transition-state theory on r2SCAN+rVV10 predicts that tetrakis(dimethylamido)zirconium adsorbed on a full inhibitor layer of acetylacetone (enol) (bound by Hacac → C5H7O2* + ½ H2; 3.4 per nm²) on bare TiN(100) (1.78 nm² cell, gas at 10 Pa) (remark: not checked against measurements; its electronic state is in doubt; with estimated vibrations) has a log10 of the equilibrium fractional coverage by the intact molecule, ignoring reactions (250 °C) of -9.1.
transition-state theory on HSE06-D3(BJ)//r2SCAN+rVV10 gives the reaction Ru(tmm)(CO)3 → Ru(tmm)(CO)2* + CO (Ru(tmm)(CO)3 = tricarbonyl(trimethylenemethane)ruthenium) on w-CoO(0001) with a bridging OH density of 5.7 × 10¹⁴ cm⁻² (Co native oxide model) (1.40 nm² cell, gas at 10 Pa) (remark: r2SCAN+rVV10 missed its lab check on sticking probabilities; a lower path may exist) a log10 of the net rate per site in s⁻¹, ignoring competing reactions (150 °C) of -15.3, a log10 of the net rate per site in s⁻¹, ignoring competing reactions (250 °C) of -12.5, a log10 of the net rate per site in s⁻¹, ignoring competing reactions (350 °C) of -10.6 and a log10 of the net rate per site in s⁻¹, ignoring competing reactions (450 °C) of -9.2.